Computed values

LaScGe (I4/mmm) by DFT (r2SCAN) -> lattice vibrational free energy at 50 K 24 meV atom⁻¹, lattice vibrational free energy at 100 K 19 meV atom⁻¹, lattice vibrational free energy at 200 K -4 meV atom⁻¹, lattice vibrational free energy at 298 K -38 meV atom⁻¹, lattice vibrational free energy at 600 K -188 meV atom⁻¹, lattice vibrational free energy at 1000 K -445 meV atom⁻¹
nickel(II) titanate (NiTiO3) (R3c, No. 161) by r²SCAN+U -> lattice vibrational free energy at 50 K 70 meV atom⁻¹, lattice vibrational free energy at 100 K 69 meV atom⁻¹, lattice vibrational free energy at 200 K 63 meV atom⁻¹, lattice vibrational free energy at 298 K 49 meV atom⁻¹, lattice vibrational free energy at 600 K -28 meV atom⁻¹, lattice vibrational free energy at 1000 K -185 meV atom⁻¹
Li8Bi2PdO10 (C2/m) by DFT (r2SCAN) -> lattice vibrational free energy at 50 K 63 meV atom⁻¹, lattice vibrational free energy at 100 K 62 meV atom⁻¹, lattice vibrational free energy at 200 K 54 meV atom⁻¹, lattice vibrational free energy at 298 K 38 meV atom⁻¹, lattice vibrational free energy at 600 K -47 meV atom⁻¹, lattice vibrational free energy at 1000 K -216 meV atom⁻¹
ordered Mg0.25Hg0.75S (P-43m, No. 215) by r²SCAN+rVV10 -> lattice vibrational free energy at 50 K 30 meV atom⁻¹, lattice vibrational free energy at 100 K 22 meV atom⁻¹, lattice vibrational free energy at 200 K -4 meV atom⁻¹, lattice vibrational free energy at 298 K -40 meV atom⁻¹, lattice vibrational free energy at 600 K -193 meV atom⁻¹, lattice vibrational free energy at 1000 K -456 meV atom⁻¹
AgZnF5 (P-1, No. 2) by DFT (r2SCAN) -> lattice vibrational free energy at 50 K 47 meV atom⁻¹, lattice vibrational free energy at 100 K 44 meV atom⁻¹, lattice vibrational free energy at 200 K 28 meV atom⁻¹, lattice vibrational free energy at 298 K 4 meV atom⁻¹, lattice vibrational free energy at 600 K -110 meV atom⁻¹, lattice vibrational free energy at 1000 K -320 meV atom⁻¹
MgRu2O8 (P1, No. 1) by r²SCAN+rVV10 -> lattice vibrational free energy at 50 K 69 meV atom⁻¹, lattice vibrational free energy at 100 K 66 meV atom⁻¹, lattice vibrational free energy at 200 K 52 meV atom⁻¹, lattice vibrational free energy at 298 K 30 meV atom⁻¹, lattice vibrational free energy at 600 K -72 meV atom⁻¹, lattice vibrational free energy at 1000 K -260 meV atom⁻¹
Sr3LaMn2W2O12 (P1, No. 1) by r²SCAN+U -> lattice vibrational free energy at 50 K 56 meV atom⁻¹, lattice vibrational free energy at 100 K 54 meV atom⁻¹, lattice vibrational free energy at 200 K 42 meV atom⁻¹, lattice vibrational free energy at 298 K 22 meV atom⁻¹, lattice vibrational free energy at 600 K -79 meV atom⁻¹, lattice vibrational free energy at 1000 K -268 meV atom⁻¹
Rb3MnCl5 (I4/mcm, No. 140) by r²SCAN+U+rVV10 -> lattice vibrational free energy at 50 K 20 meV atom⁻¹, lattice vibrational free energy at 100 K 12 meV atom⁻¹, lattice vibrational free energy at 200 K -17 meV atom⁻¹, lattice vibrational free energy at 298 K -58 meV atom⁻¹, lattice vibrational free energy at 600 K -228 meV atom⁻¹, lattice vibrational free energy at 1000 K -513 meV atom⁻¹
Mg2Ta2O7 (P-1, No. 2) by DFT (r2SCAN) -> lattice vibrational free energy at 50 K 72 meV atom⁻¹, lattice vibrational free energy at 100 K 70 meV atom⁻¹, lattice vibrational free energy at 200 K 61 meV atom⁻¹, lattice vibrational free energy at 298 K 45 meV atom⁻¹, lattice vibrational free energy at 600 K -39 meV atom⁻¹, lattice vibrational free energy at 1000 K -205 meV atom⁻¹
Sr2InMoO6 (P21/c) by r²SCAN+U -> lattice vibrational free energy at 50 K 56 meV atom⁻¹, lattice vibrational free energy at 100 K 54 meV atom⁻¹, lattice vibrational free energy at 200 K 43 meV atom⁻¹, lattice vibrational free energy at 298 K 23 meV atom⁻¹, lattice vibrational free energy at 600 K -75 meV atom⁻¹, lattice vibrational free energy at 1000 K -263 meV atom⁻¹
MgMo2O5 (Cmcm, No. 63) by r²SCAN+U -> lattice vibrational free energy at 50 K 69 meV atom⁻¹, lattice vibrational free energy at 100 K 68 meV atom⁻¹, lattice vibrational free energy at 200 K 61 meV atom⁻¹, lattice vibrational free energy at 298 K 46 meV atom⁻¹, lattice vibrational free energy at 600 K -35 meV atom⁻¹, lattice vibrational free energy at 1000 K -197 meV atom⁻¹
Mn3AlC (Pm-3m) by DFT (r2SCAN) -> lattice vibrational free energy at 50 K 54 meV atom⁻¹, lattice vibrational free energy at 100 K 52 meV atom⁻¹, lattice vibrational free energy at 200 K 40 meV atom⁻¹, lattice vibrational free energy at 298 K 20 meV atom⁻¹, lattice vibrational free energy at 600 K -80 meV atom⁻¹, lattice vibrational free energy at 1000 K -270 meV atom⁻¹
Mn5B3 (I4/mcm) by DFT (r2SCAN) -> lattice vibrational free energy at 50 K 68 meV atom⁻¹, lattice vibrational free energy at 100 K 68 meV atom⁻¹, lattice vibrational free energy at 200 K 61 meV atom⁻¹, lattice vibrational free energy at 298 K 48 meV atom⁻¹, lattice vibrational free energy at 600 K -30 meV atom⁻¹, lattice vibrational free energy at 1000 K -189 meV atom⁻¹
2H-molybdenum disulphide (P63/mmc, No. 194) by r²SCAN+rVV10 -> lattice vibrational free energy at 50 K 55 meV atom⁻¹, lattice vibrational free energy at 100 K 54 meV atom⁻¹, lattice vibrational free energy at 200 K 45 meV atom⁻¹, lattice vibrational free energy at 298 K 27 meV atom⁻¹, lattice vibrational free energy at 600 K -64 meV atom⁻¹, lattice vibrational free energy at 1000 K -243 meV atom⁻¹
Ba2YScS5 (Cmc21, No. 36) by r²SCAN+rVV10 -> lattice vibrational free energy at 50 K 33 meV atom⁻¹, lattice vibrational free energy at 100 K 30 meV atom⁻¹, lattice vibrational free energy at 200 K 11 meV atom⁻¹, lattice vibrational free energy at 298 K -17 meV atom⁻¹, lattice vibrational free energy at 600 K -148 meV atom⁻¹, lattice vibrational free energy at 1000 K -381 meV atom⁻¹
sodium metathioborate (NaBS2) (R-3c, No. 167) by DFT (r2SCAN) -> lattice vibrational free energy at 50 K 58 meV atom⁻¹, lattice vibrational free energy at 100 K 54 meV atom⁻¹, lattice vibrational free energy at 200 K 38 meV atom⁻¹, lattice vibrational free energy at 298 K 13 meV atom⁻¹, lattice vibrational free energy at 600 K -101 meV atom⁻¹, lattice vibrational free energy at 1000 K -307 meV atom⁻¹
Ho2CuB4O10 (P21/c, No. 14) by DFT (r2SCAN) -> lattice vibrational free energy at 50 K 102 meV atom⁻¹, lattice vibrational free energy at 100 K 101 meV atom⁻¹, lattice vibrational free energy at 200 K 96 meV atom⁻¹, lattice vibrational free energy at 298 K 85 meV atom⁻¹, lattice vibrational free energy at 600 K 24 meV atom⁻¹, lattice vibrational free energy at 1000 K -107 meV atom⁻¹
LaOSe (Cmce) by DFT (r2SCAN) -> lattice vibrational free energy at 50 K 37 meV atom⁻¹, lattice vibrational free energy at 100 K 33 meV atom⁻¹, lattice vibrational free energy at 200 K 15 meV atom⁻¹, lattice vibrational free energy at 298 K -14 meV atom⁻¹, lattice vibrational free energy at 600 K -142 meV atom⁻¹, lattice vibrational free energy at 1000 K -370 meV atom⁻¹
Mn3InC (Pm-3m) by DFT (r2SCAN) -> lattice vibrational free energy at 50 K 46 meV atom⁻¹, lattice vibrational free energy at 100 K 44 meV atom⁻¹, lattice vibrational free energy at 200 K 29 meV atom⁻¹, lattice vibrational free energy at 298 K 6 meV atom⁻¹, lattice vibrational free energy at 600 K -107 meV atom⁻¹, lattice vibrational free energy at 1000 K -314 meV atom⁻¹
La6Ni6P17 (I-43m, No. 217) by DFT (r2SCAN) -> lattice vibrational free energy at 50 K 44 meV atom⁻¹, lattice vibrational free energy at 100 K 42 meV atom⁻¹, lattice vibrational free energy at 200 K 28 meV atom⁻¹, lattice vibrational free energy at 298 K 5 meV atom⁻¹, lattice vibrational free energy at 600 K -106 meV atom⁻¹, lattice vibrational free energy at 1000 K -312 meV atom⁻¹
GaVF6 (R-3) by r²SCAN+U -> lattice vibrational free energy at 50 K 58 meV atom⁻¹, lattice vibrational free energy at 100 K 56 meV atom⁻¹, lattice vibrational free energy at 200 K 47 meV atom⁻¹, lattice vibrational free energy at 298 K 29 meV atom⁻¹, lattice vibrational free energy at 600 K -64 meV atom⁻¹, lattice vibrational free energy at 1000 K -243 meV atom⁻¹
TaFeRuGa (F-43m, No. 216) by DFT (r2SCAN) -> lattice vibrational free energy at 50 K 37 meV atom⁻¹, lattice vibrational free energy at 100 K 34 meV atom⁻¹, lattice vibrational free energy at 200 K 20 meV atom⁻¹, lattice vibrational free energy at 298 K -4 meV atom⁻¹, lattice vibrational free energy at 600 K -122 meV atom⁻¹, lattice vibrational free energy at 1000 K -337 meV atom⁻¹
hexagonal perovskite Ba5Ta4O15 by DFT (r2SCAN) -> lattice vibrational free energy at 50 K 57 meV atom⁻¹, lattice vibrational free energy at 100 K 55 meV atom⁻¹, lattice vibrational free energy at 200 K 42 meV atom⁻¹, lattice vibrational free energy at 298 K 21 meV atom⁻¹, lattice vibrational free energy at 600 K -81 meV atom⁻¹, lattice vibrational free energy at 1000 K -272 meV atom⁻¹
κ-aluminum oxide by DFT (r2SCAN) -> lattice vibrational free energy at 50 K 92 meV atom⁻¹, lattice vibrational free energy at 100 K 92 meV atom⁻¹, lattice vibrational free energy at 200 K 88 meV atom⁻¹, lattice vibrational free energy at 298 K 79 meV atom⁻¹, lattice vibrational free energy at 600 K 22 meV atom⁻¹, lattice vibrational free energy at 1000 K -107 meV atom⁻¹
Cu2BeSiSe4 (I-42m, No. 121) by DFT (r2SCAN) -> lattice vibrational free energy at 50 K 38 meV atom⁻¹, lattice vibrational free energy at 100 K 35 meV atom⁻¹, lattice vibrational free energy at 200 K 17 meV atom⁻¹, lattice vibrational free energy at 298 K -10 meV atom⁻¹, lattice vibrational free energy at 600 K -135 meV atom⁻¹, lattice vibrational free energy at 1000 K -359 meV atom⁻¹
sodium ozonide (NaO3) (Imm2, No. 44) by DFT (r2SCAN) -> lattice vibrational free energy at 50 K 64 meV atom⁻¹, lattice vibrational free energy at 100 K 61 meV atom⁻¹, lattice vibrational free energy at 200 K 47 meV atom⁻¹, lattice vibrational free energy at 298 K 25 meV atom⁻¹, lattice vibrational free energy at 600 K -81 meV atom⁻¹, lattice vibrational free energy at 1000 K -276 meV atom⁻¹
BaCaMgAsP (Cmc21, No. 36) by r²SCAN+rVV10 -> lattice vibrational free energy at 50 K 31 meV atom⁻¹, lattice vibrational free energy at 100 K 27 meV atom⁻¹, lattice vibrational free energy at 200 K 8 meV atom⁻¹, lattice vibrational free energy at 298 K -22 meV atom⁻¹, lattice vibrational free energy at 600 K -156 meV atom⁻¹, lattice vibrational free energy at 1000 K -394 meV atom⁻¹
AgMnSe2 (R3m, No. 160) by DFT (r2SCAN) -> lattice vibrational free energy at 50 K 21 meV atom⁻¹, lattice vibrational free energy at 100 K 13 meV atom⁻¹, lattice vibrational free energy at 200 K -16 meV atom⁻¹, lattice vibrational free energy at 298 K -57 meV atom⁻¹, lattice vibrational free energy at 600 K -224 meV atom⁻¹, lattice vibrational free energy at 1000 K -507 meV atom⁻¹
ZrOs (Pm-3m) by DFT (r2SCAN) -> lattice vibrational free energy at 50 K 31 meV atom⁻¹, lattice vibrational free energy at 100 K 28 meV atom⁻¹, lattice vibrational free energy at 200 K 10 meV atom⁻¹, lattice vibrational free energy at 298 K -19 meV atom⁻¹, lattice vibrational free energy at 600 K -149 meV atom⁻¹, lattice vibrational free energy at 1000 K -382 meV atom⁻¹
RbVP2S7 (C2) by r²SCAN+rVV10 -> lattice vibrational free energy at 50 K 46 meV atom⁻¹, lattice vibrational free energy at 100 K 42 meV atom⁻¹, lattice vibrational free energy at 200 K 26 meV atom⁻¹, lattice vibrational free energy at 298 K 0.0 meV atom⁻¹, lattice vibrational free energy at 600 K -118 meV atom⁻¹, lattice vibrational free energy at 1000 K -333 meV atom⁻¹
UB4O8 (C2/c, No. 15) by r²SCAN+U -> lattice vibrational free energy at 50 K 117 meV atom⁻¹, lattice vibrational free energy at 100 K 117 meV atom⁻¹, lattice vibrational free energy at 200 K 112 meV atom⁻¹, lattice vibrational free energy at 298 K 104 meV atom⁻¹, lattice vibrational free energy at 600 K 52 meV atom⁻¹, lattice vibrational free energy at 1000 K -64 meV atom⁻¹
MnAl12 (Im-3, No. 204) by DFT (r2SCAN) -> lattice vibrational free energy at 50 K 45 meV atom⁻¹, lattice vibrational free energy at 100 K 43 meV atom⁻¹, lattice vibrational free energy at 200 K 33 meV atom⁻¹, lattice vibrational free energy at 298 K 13 meV atom⁻¹, lattice vibrational free energy at 600 K -90 meV atom⁻¹, lattice vibrational free energy at 1000 K -285 meV atom⁻¹